First-principles data

| crystal | space group | case | method | result | lab value |
|---|---|---|---|---|---|
| corundum-type indium oxide(0001) | R-3c | 9.7-Å-thick slab | PBEsol | IP 6.54 eV | In2O3 (Ia-3): ionisation energy 8.15 eV |
| BaAl2 | Fd-3m | neutral V_Ba defect, 24 atoms per supercell | PBEsol | DOS near EF (about ±0.4 eV) 0.533 states/eV per atom | - |